Simulation summary

[r2SCAN+U] quadruple perovskite SmCu3Fe4O12: highest phonon frequency ω_max = 637 cm-1, highest long-wavelength LO phonon frequency ω_LO = 604 cm-1, average phonon frequency ⟨ω⟩ = 362 cm-1, Debye temperature from the first moment of the phonon density of states = 695 K, widest phononic band gap = 10 cm-1, energy of zero-point lattice vibrations = 67.4 meV/atom
[r2SCAN] DyPS4 in I41/acd, at 600 K: lattice component of thermal conductivity (κ_l) = 0.87 W/m·K, k_L (no isotope scattering) = 0.87 W/m·K, phonon thermal conductivity for a grain size of 100 nm = 0.70 W/m·K, phonon thermal diffusivity = 0.50 mm²/s, heat capacity at constant volume (C_v) = 1.74 MJ/(m³ K), C_v-weighted anharmonic phonon linewidth as % of frequency = 6.8